Simulation summary

* bare Mo(110) slab, reaction C2H5S* + H2 → C2H6S + H* at a full inhibitor layer of diethyl sulfide (bound by Et2S → C2H5S* + C2H5*; 2.6 per nm²), A = 1.54 nm², P = 10 Pa: transition-state theory on optB88-vdW//r2SCAN+rVV10 (remark: r2SCAN+rVV10 missed its lab check on layers' densities and losses; the reference surface relaxed to a lower form) Arrhenius desorption energy E_des of the gaseous product, T = 250 °C 1.36 eV, lg(k_des/s⁻¹) for gaseous product desorption, T = 250 °C 4.9
* bare W(110) slab, methoxo(methyl)bis(methylcyclopentadienyl)hafnium adsorbed on a full inhibitor layer of aniline (bound by aniline → C6H6N* + ½ H2; 2.0 per nm²), A = 1.48 nm², P = 10 Pa: transition-state theory on r2SCAN+rVV10 (remark: not checked against measurements; with estimated vibrations) log10 of the equilibrium fractional coverage by the intact molecule at 250 °C, ignoring reactions -4.9